{"formula": "N at the Σ9 (221)[1-10] symmetric tilt grain boundary in fcc Cu", "case": "interstitial, 1.3 solute atoms per nm²", "xc": "LAK + Landauer transport", "remark": "the same calculation in r2SCAN missed its lab check on pure metals' clean boundaries; may not be converged", "solute-induced increase in specific grain boundary resistance [fΩ m²]": 0.157, "specific resistance [fΩ m²]": 0.411, "average reflection probability R [%]": 31.8, "G/A (Landauer) [×10¹⁵ S/m²]": 0.7747}